compound & space group & system & method & remark & result \\
\hline
IBrCl$_{2}$ & P$\bar{1}$ & under 4 GPa pressure & MACE-MPA-0+D3(BJ) (machine-learned potential) & without LO-TO splitting & top zone-centre optical mode 318 cm⁻¹ \\
ordered Cs$_{0.5}$K$_{1.5}$ZnSe$_{2}$ & Cm & - & PBEsol & - & formation energy from the elements -1.02 eV per atom \\